DFT results

## Ag12RhWO8(PO4)2 (F23)
DFT (r2SCAN) results
magnetic moment: 0.16 μ_B/atom